DFT results

[r2SCAN+D3(BJ)] HfZrTiSe6 [P3m1, trigonal]: calculated minimum direct band gap = 0.393 eV
[PBEsol0] CdTlAsSe [R3m, rhombohedral]: calculated minimum direct band gap = 0.563 eV